Calculated properties

We ran LAK on cubic K₆OTe₂ (Fm3̄m) and found that its calculated minimum direct band gap is 1.695 eV.
We ran M05-2X on cubic boron arsenide (applied [110]–[001] shear of +3.6%) and found that its calculated band gap is 3.74 eV. When unstrained BAs (zincblende, F-43m) is measured, the band gap is 1.82 eV.
When tetragonal neodymium oxyfluoride (P4/nmm) is calculated with HISS, the maximum spin magnetic moment on a single atom is 2.880 Bohr magnetons.
When Rb4ClBr3 (Pm-3m) is calculated with r²SCAN, the static relative permittivity is 5.1. Measurements on RbCl0.25Br0.75 (alloy, Fm-3m) find a static permittivity of 5.08 (single crystal, 298 K).
We ran vdW-DF-cx on tetragonal ordered Ru₃ZnSi₁.₅Ge₀.₅ (I4mm) (remark: doubtful: it includes the strain energy of another functional's geometry) and found that its energy relative to the composition-weighted average of Ru₃ZnSi₂ and Ru₃ZnGe₂ in their P4/mmm forms is 9.563 meV/atom.
When CaZnO2 (Pnma) is calculated with r²SCAN, the E_f is -2.39 eV atom⁻¹.
When tetragonal ScCuSe₂ (P4/mmm) is calculated with LDA, the cell volume per atom is 18.2 Å3/atom.
We ran PBE0 on BaCaZnSb2 (Cmc21) and found that its calculated minimum direct band gap is 1.413 eV.